Calculated properties

Within HSE06+D3, AgCdGaTe3 (No. 8) is found to have a net spin moment of 0.0 Bohr magnetons per atom.
Within GGA-PBEsol, YNiGe2 (No. 63) is found to have a net spin moment of 0.0 Bohr magnetons per atom.
Within HSE, AgZn3InS5 (No. 1) is found to have a valence-band Nv*K* at the HSE06 level of 1.3, a smallest eigenvalue of the HSE06 hole effective mass tensor of 0.62 m_0, a largest eigenvalue of the HSE06 hole effective mass tensor of 2.59 m_0, a HSE06 minimum direct VB1–VB2 splitting near the VBM of 0.01 eV, an assured HSE06 complexity factor for holes of 1.3 and an assured DOS mass md* for holes from HSE06 of 1.36 m_0.
Co2MnSn (Fm-3m) was studied in r²SCAN, where its stabilisation of the most favourable collinear or non-collinear magnetic structure with respect to FM equals 0.0 meV per magnetic atom.
Li2Mg3Si2 (No. 10) (elements: metals) was studied in r²SCAN, where its ΔE for the lowest-energy site swap of two unlike atoms equals -0.07 eV.
Within r²SCAN, CrB-type LaGa is found to have a net spin moment of 0.0 Bohr magnetons per atom.
Within r²SCAN, K2Ir3O8 (No. 12) is found to have a net spin moment of 0.0 Bohr magnetons per atom.
Within r²SCAN, ZnAl35As36 (No. 164) (non-spin-polarized) is found to have a heat of formation of -0.3 eV atom⁻¹.
the (1 0 0) Gd2InGe2 surface (No. 127) was studied in r²SCAN, where its r²SCAN ΔE_ads(H) equals -0.45 eV, its r²SCAN ΔE_ads(N) equals -0.83 eV and its hydrogen adsorption energy minus nitrogen adsorption energy with the r2SCAN meta-GGA functional equals 0.375 eV.
KNb4Sb5O18 (No. 8) was studied in r2SCAN+rVV10, where its heat of formation equals -2.2 eV atom⁻¹.
Within DD-r2SCANH with spin-orbit coupling, Mg2GeS4 (Pnma) is found to have a bandgap difference (lowest direct − fundamental, DD-r2SCANH) of 0.13 eV.
In6IrO12 (R-3) was studied in HSE, where its calculated smallest direct band-gap energy Eg,dir equals 1.91 eV.